Calculated properties

monoclinic Ga2O3, Mg substituting for Ga, Ga site, CN = 6 (O), d_avg = 2.00 Å, M = 1 μB (q = 0), 0 μB (q = -1) by HISS (remark: the host also self-traps holes; this level is far from its measurements; such values missed their lab check) -> vertical emission energy if radiative (hole capture at charge -1) 0.06 eV, vertical photoionization energy (hole release from charge 0) 2.97 eV
baddeleyite-type HfO2, H interstitial defect, total spin moment of 0 μB in the +1 charge state and 1 μB in the 0 charge state, with a metastable structure in the 0 charge state by r²SCAN (remark: one charge is never the lowest (negative U); one charge would lose its carrier to a band; the host also self-traps holes; such energies were too low in their lab check) -> vertical emission energy if radiative (hole capture at charge 0) 3.82 eV
Si, substitutional As dopant next to a monovacancy, N↑ − N↓ equivalent to 0 μB at q = +1 and 1 μB at q = 0 by HISS (remark: such values missed their lab check) -> vertical emission energy if radiative (electron capture at charge +1) 0.93 eV, vertical photoionization energy (electron release from charge 0) 1.28 eV, vertical emission energy if radiative (hole capture at charge 0) 0.13 eV, vertical photoionization energy (hole release from charge +1) 0.49 eV
β-Si3N4, Cd substituting for Si, N↑ − N↓ equivalent to 1 μB at q = -1 and 0 μB at q = -2 by DD-r²SCAN (remark: such values missed their lab check) -> vertical emission energy if radiative (electron capture at charge -1) 3.96 eV, vertical photoionization energy (electron release from charge -2) 5.74 eV, vertical emission energy if radiative (hole capture at charge -2) 1.21 eV, vertical photoionization energy (hole release from charge -1) 2.99 eV
α-quartz SiO2 (space group P3221), P on Si's site next to a vacancy of O, net spin 0 μB at charge +3 and 1 μB at charge +2, in a metastable form at charge +3 by DD-r²SCAN (remark: the pair isn't bound at some charges; an unsure charge correction; such values missed their lab check) -> vertical emission energy if radiative (electron capture at charge +3) 5.27 eV, vertical photoionization energy (hole release from charge +3) 5.31 eV
4H-SiC (space group P63mc, No. 186), Cl substituting for C, C(h) site, total magnetization 0 μ_B (q = +3) and 1 μ_B (q = +2), metastable structure at q = +3 by r²SCAN (remark: such energies were too low in their lab check) -> vertical emission energy if radiative (electron capture at charge +3) 0.95 eV, vertical photoionization energy (electron release from charge +2) 1.90 eV, vertical emission energy if radiative (hole capture at charge +2) 0.71 eV, vertical photoionization energy (hole release from charge +3) 1.66 eV
InGaZnO4 (space group P2/m, No. 10), S substituting for O, with an ordered cation distribution, O site with local environment 1 Ga + 3 In, mean neighbour distance 2.15 Å, net spin moment 1 μB when the charge is +5 and 0 μB when it is +4, in a metastable geometry when it is +4 by HSE06 (remark: it has rearranged away from the named sites; one charge is never the lowest (negative U); an unsure charge correction; such energies were too low in their lab check) -> vertical emission energy if radiative (electron capture at charge +5) 1.11 eV, vertical photoionization energy (hole release from charge +5) 1.91 eV
Ge, Mn interstitial defect, N↑ − N↓ equivalent to 5 μB at q = +2 and 4 μB at q = +1 by HSE06 (remark: such energies were too low in their lab check) -> vertical emission energy if radiative (electron capture at charge +2) 0.25 eV, vertical photoionization energy (electron release from charge +1) 0.40 eV, vertical emission energy if radiative (hole capture at charge +1) 0.39 eV, vertical photoionization energy (hole release from charge +2) 0.54 eV
monoclinic ZrO2, Re substituting for Zr, N↑ − N↓ equivalent to 1 μB at q = +2 and 2 μB at q = +1 by HSE06 (remark: such energies were too low in their lab check) -> vertical emission energy if radiative (electron capture at charge +2) 2.25 eV, vertical photoionization energy (electron release from charge +1) 4.24 eV
bixbyite In2O3, Be substituting for In, In site, CN = 6 (O), d_avg = 2.19 Å, M = 2 μB (q = +1), 1 μB (q = 0) by r²SCAN (remark: the same atoms are lower as another defect; such energies were too low in their lab check) -> vertical emission energy if radiative (electron capture at charge +1) 0.76 eV
α-Al2O3 (space group R-3c), P on O's site, net spin 1 μB at charge 0 and 0 μB at charge -1 by DD-r²SCAN (remark: such values missed their lab check) -> vertical emission energy if radiative (electron capture at charge 0) 3.40 eV, vertical photoionization energy (electron release from charge -1) 5.87 eV, vertical emission energy if radiative (hole capture at charge -1) 4.28 eV, vertical photoionization energy (hole release from charge 0) 6.75 eV
GaN, Sn substituting for Ga next to a Ga monovacancy, N↑ − N↓ equivalent to 3 μB at q = +1 and 2 μB at q = 0 by HSE06 (remark: the spin is unsure; such energies were too low in their lab check) -> vertical emission energy if radiative (electron capture at charge +1) 1.75 eV, vertical photoionization energy (electron release from charge 0) 2.92 eV, vertical emission energy if radiative (hole capture at charge 0) 0.29 eV, vertical photoionization energy (hole release from charge +1) 1.46 eV